We ran r2SCAN on SrAlON [Pca21] and found that its nearest-neighbour Al–N distance is 1.86 Å, its nearest-neighbour Al–O distance is 1.86 Å and its nearest-neighbour Sr–O distance is 2.48 Å.
We ran r2SCAN on La3CmO4Cl4 [Pmm2] and found that its heat of formation is -3.45 eV per atom.